Computed values

According to r2SCAN molecular dynamics, the recoil ejection of O from the surface of α-cristobalite SiO2(101) with 4.9 F per nm² (kick along the outward normal to the O atom, which has 2 O-Si bonds to the surface and lies 1.42 Å below the highest atom, 1.63 nm² cell at 0 K, one trajectory after a recoil of 11.92 eV) has a kinetic energy of the O along the normal (at 92.49 fs) of 0.19 eV and a kinetic energy of the O along the normal (at 128.42 fs) of 0.17 eV.